Calculated properties

Crystal	Symmetry	Functional	Wavenumber of the most intense infrared band [cm^-1]	Intensity of the strongest IR band [km/mol]	Total infrared intensity [km/mol]	Highest longitudinal-optic (LO) polar mode frequency [cm^-1]
Mg2Co3O8	P-1	r²SCAN+U and HSE06	560	3029	9275	768
YSAG (yttrium scandium aluminium garnet)	-	DFT-r2SCAN	659	3146	16868	827
Ag2InGaS4	I-4	DFT-r2SCAN	290	806	2158	368
ZnIn2Te2Se2	P1	r²SCAN+rVV10 and r²SCAN	202	256	1137	225
plutonium(III) orthophosphate (PuPO4)	P2_1/c	r²SCAN and HSE06	1014	945	4790	1166
azane (NH3)	P2_13	r²SCAN+rVV10 and r²SCAN	3504	343	1089	3519
KNiPS4	P4_2/mnm	r²SCAN+rVV10 and r²SCAN	596	803	1441	618
Pb4Zr3TiO12	P1	DFT-r2SCAN	254	3344	29766	800
FeAs2O6	C2/m	r²SCAN+U and HSE06	547	1360	6026	777
zinc manganese fluoride (ZnMnF5)	C2/c	r²SCAN+U and HSE06	602	698	2147	732
bismuth indium telluride (BiInTe3)	P2_1/m	r²SCAN+rVV10 and r²SCAN	80	349	990	203
diiridium trisulfide (Ir2S3)	Pbcn	DFT-r2SCAN	385	165	559	442
lithium terbium oxide (LiTbO2)	Pnma	DFT-r2SCAN	245	856	2851	704
NaBr·2H2O	P21/c	r²SCAN+rVV10 and r²SCAN	3505	774	4821	3687
palladium tin oxide (Pd2SnO6)	C2/m	r²SCAN+rVV10 and r²SCAN	511	2111	5623	634
Ag5(PO4)Te	P4/nmm	DFT-r2SCAN	969	2122	5285	1017